Calculated properties

Q: What does ωB97M-V/SMD//B3LYP-D4 give for the first transition state in the aqueous cleavage of the Ge-O bond of Ge(GeH3)(OH)2-OGeH3 (a cluster model of germanium's native oxide) by HCl (3 further explicit waters, etchant at 1 mol/L, its parts already together, associative path; at this point: Ge-Cl forms and H transfer)?
A: The Ge-O Wiberg bond order (bond to the leaving group) is 0.62, the intrinsic atomic orbital charge on the central Ge is 1.28 e, the intrinsic atomic orbital charge on the leaving O is -0.84 e and the Ge-Cl Wiberg bond order (forming bond) is 0.19.

Q: What does RPBE at r2SCAN's lattice give for a defect pair of S at the C position and a Si vacancy defect in 4H-SiC (space group P63mc) (4H polytype, charge -1, C1 but nearly Cs symmetry, atom: the defect's S, with 3 Si as neighbours)?
A: The single-atom (Einstein) wavenumber (stiffest axis, with all other atoms held) is 387 cm-1.

Task: estimate the harmonic transition-state theory on rev-vdW-DF2 result for the dissociation of adsorbed MoO2Cl2 into adsorbed MoO2Cl and Cl on NH-precovered Mo(321) (12.6 NH per nm²) (simulation cell of 1.11 nm² in the surface plane) (remark: this method missed its lab check on clean surfaces' barriers; a bond is so stretched that an adsorbate may be little more than its pieces; it may split as it lands; the saddle has no imaginary mode on a rigid slab; may be too fast, as any rise to the separated fragments isn't counted).
Answer: log10 of the forward rate constant in s⁻¹ (200 °C) 11.9, log10 of the forward rate constant in s⁻¹ (300 °C) 12.0 and log10 of the forward rate constant in s⁻¹ (400 °C) 12.0

Task: estimate the r2SCAN+rVV10 result for the reaction O-AlEt2* + H2O2 → O-AlEt(OOH)* + C2H6 (co-reactant's ligand exchange; following O-H* + AlEt3 → O-AlEt2* + C2H6; the grafted Al is bonded to one O and one OH of the surface) on α-cristobalite SiO2(101) with a single-silanol surface concentration of 4.9 × 10¹⁴ cm⁻² (periodic cell with a 1.63 nm² cross section) (remark: includes a rearrangement of the surface).
Answer: zero-point correction to the adsorption energy before reaction 0.08 eV

Task: estimate the r²SCAN result for Ta at the Mo position in MoN (space group Pnma) (chemical potentials bounded by the elemental phases or spontaneous vacancy formation, competing compounds not considered) (remark: not checked against measurements; the perfect host can distort, which makes this less sure).
Answer: solution energy (Mo-rich, Ta from bulk Ta) -1.17 eV and solution energy (N-rich, Ta from bulk Ta) -2.20 eV

Q: What does HSE06 on r2SCAN geometries give for an O atom (bonded to 2 In, 1 Ga and 2 Zn at 1.97 to 2.58 Å) in a-In–Ga–Zn–O with cation ratio In:Ga:Zn = 2:1:3 (quenched structure 6, no defects) (remark: such values missed their lab check; a learned potential made the glass)?
A: The quadrupole coupling C_Q of ¹⁷O is 1.80 MHz.

Q: What does PBEsol on r2SCAN geometries give for a Ti vacancy (in the electrode's outer plane; nearest its centre are N at 2.2 Å, N at 2.2 Å and N at 2.2 Å) in a stack of TiN(001)–amorphous HfO2–TiN(001) junction (remark: atoms' shifts narrowly missed their lab check; one small model of the interface; the stack has a lower, rebuilt form)?
A: The initial-state Ti 2p binding-energy shift caused by the defect (mean over 2 atoms 2.9 Å from the defect's centre) is 0.03 eV, the initial-state Ti 2p binding-energy shift caused by the defect (mean over 3 atoms 3.0 Å from the defect's centre, the lower in value of 2 sorts there) is 0.01 eV, the initial-state Ti 2p binding-energy shift caused by the defect (one atom 3.0 Å from the defect's centre, the higher in value of 2 sorts there) is 0.04 eV, the initial-state Hf 4f binding-energy shift caused by the defect (one atom 3.1 Å from the defect's centre) is -0.37 eV, the initial-state O 1s binding-energy shift caused by the defect (one atom 3.6 Å from the defect's centre) is -0.12 eV and the initial-state N 1s binding-energy shift caused by the defect (one atom 3.6 Å from the defect's centre) is -0.04 eV.

Task: estimate the HSE06 on r2SCAN geometries result for a Zn atom (bonded to 4 O; 3.05 Å from the defect) at interstitial H (charge -1; as a hydroxyl; nearest metals Zn at 2.3 Å, Zn at 2.6 Å, In at 2.7 Å, In at 2.9 Å and In at 2.9 Å) in a-In–Ga–Zn–O with cation ratio In:Ga:Zn = 5:1:6 (remark: such values missed their lab check; a learned potential made the glass; it may ionize in a larger cell; metals trap two of the electrons, and in HSE06 such forms are almost never as stable as charge +1; includes a lasting rearrangement of the glass).
Answer: quadrupole coupling C_Q of ⁶⁷Zn 20.0 MHz

Q: What does r2SCAN+rVV10 give for the band of the in-plane vibration of H bonded to three Ru (mixed with the up-and-down vibration of H bonded to three Ru; the highest in wavenumber of 3 such; one mode per cell) at the reacting site after the step SiH2Cl* → SiH2* + Cl* (earlier: SiH2Cl2 dissociates at its bond to Cl) on bare Ru(0001) (1.0 nm² cell) (remark: not checked against measurements; two H had left the Si atom beforehand, which the equation doesn't show; the product may have lower forms)?
A: The infrared intensity (per cell, field normal to the surface) is 0.2 km/mol.

Task: estimate the r2SCAN with half a core hole result for an O atom (neighbours Ga at 1.81 Å (which has 4 O), Zn at 1.95 Å (4 O), In at 2.11 Å (5 O)) in a-In–Ga–Zn–O with cation ratio In:Ga:Zn = 1:3:2 (defect-free, melt-quenched sample 7, broadened by 1 eV, energy scale aligned to the experimental peak of ZnO) (remark: not checked against measurements; a learned potential made the glass).
Answer: peak cross-section of the O K-edge absorption (1st of 3 peaks) 1.11 Mb, peak cross-section of the O K-edge absorption (2nd of 3 peaks) 0.82 Mb and peak cross-section of the O K-edge absorption (3rd of 3 peaks) 0.74 Mb

Task: estimate the PBEsol on HSE06 geometries result for an O vacancy (charge +2; 4.4 Å into the amorphous Al2O3 from the interface; nearest its centre are Al at 2.1 Å, Al at 2.2 Å and Al at 2.2 Å) in a stack of amorphous Al2O3 film on a β-Ga2O3(-201) substrate (remark: atoms' shifts narrowly missed their lab check; one small model of the interface; the glass has partly ordered).
Answer: initial-state O 1s binding-energy shift caused by the defect (one atom 2.5 Å from the defect's centre) 1.39 eV, initial-state O 1s binding-energy shift caused by the defect (one atom 2.7 Å from the defect's centre) 1.51 eV, initial-state O 1s binding-energy shift caused by the defect (one atom 2.8 Å from the defect's centre) 0.92 eV, initial-state O 1s binding-energy shift caused by the defect (one atom 2.9 Å from the defect's centre) 1.31 eV, initial-state Al 2p binding-energy shift caused by the defect (one atom 3.0 Å from the defect's centre) 0.97 eV and initial-state Al 2p binding-energy shift caused by the defect (one atom 3.1 Å from the defect's centre) 0.67 eV

Task: estimate the rev-vdW-DF2 result for CH4* → CH3* + H* on Al/Cu-terminated η2-CuAl(001) (axes b < c < a) (remark: not checked against measurements).
Answer: reaction energy (each species adsorbed separately) -0.08 eV

Task: estimate the HSE06 on r2SCAN+rVV10 geometries result for polar orthorhombic (Pca21) HfO2 with La on 6.25% of the cation sites and compensating vacancies on 1.56% of the O sites (epitaxially strained to the (111) plane of the polar phase at +2% biaxial strain, in its own lowest-energy orientation, single Hf30La2O63 SQS) (remark: not checked against measurements).
Answer: energy relative to the polar Pca21 film 0.0 meV per formula unit

Q: What does transition-state theory with Eckart tunneling on CCSD(T)//ωB97X-D3(BJ) give for the gas-phase formation of BCl(NH2)2 and HCl from BCl2NH2 and NH3 by protonolysis (remark: the same calculation in ωB97M-V missed its lab check on rates)?
A: The log10 of the rate constant in cm³ molecule⁻¹ s⁻¹ (100 °C, high-pressure limit) is -19.5, the log10 of the rate constant in cm³ molecule⁻¹ s⁻¹ (200 °C, high-pressure limit) is -18.1, the log10 of the rate constant in cm³ molecule⁻¹ s⁻¹ (300 °C, high-pressure limit) is -17.2 and the log10 of the rate constant in cm³ molecule⁻¹ s⁻¹ (400 °C, high-pressure limit) is -16.5.

Task: estimate the HSE result for P on N's site in wurtzite AlN (space group P63mc) (net spin 1 μB at charge +3 and 0 μB at charge +2) (remark: the same atoms are lower as another defect; such energies were too low in their lab check).
Answer: vertical emission energy if radiative (electron capture at charge +3) 4.46 eV and vertical photoionization energy (hole release from charge +3) 1.14 eV

Q: What does harmonic transition-state theory on RPBE//rev-vdW-DF2 give for the reaction Ni(dmap)2* → Ni(CH3N(CH3)CH2C(CH3)O)(dmap)* + H* on Al-terminated Ni2Al3(10-11) (dmap: 1-dimethylamino-2-propoxide)?
A: The log10 of the forward rate constant in s⁻¹ (200 °C) is -0.2, the log10 of the forward rate constant in s⁻¹ (300 °C) is 2.3, the log10 of the forward rate constant in s⁻¹ (400 °C) is 4.0 and the log10 of the reaction probability per collision from the gas (300 °C) is 0.0.